{"formula": "reaction Nb(CH₃)₃Cl₂* → Nb(CH₃)₂Cl₂* + CH₃* on Si-terminated NbSi₂(101̄2) precovered with 6.5 CH₃ per nm²", "case": "simulation cell of 1.53 nm² in the surface plane", "xc": "optB88-vdW//rev-vdW-DF2", "remark": "the same calculation in rev-vdW-DF2 missed its lab check on clean surfaces' barriers; the barrier may be far too high, as the path may not begin at the reactant's lowest pose; the saddle has no imaginary mode on a rigid slab; the surface itself rearranges; the layer rearranges into a higher form than its reference, and a lower one may exist; may include a further rebuilding of the surface; it binds differently on the clean surface", "TS energy shift, covered minus clean surface, gas-referenced [eV]": 2.44}